First-principles data

Task: estimate the r2SCAN result for tungsten arsenide (WAs2) (C2/m, No. 12) (-0.5% (001) biaxial strain).
Answer: maximum first-shell bond length around arsenic 2.951 Å and strain perpendicular to the (001) plane 0.321 %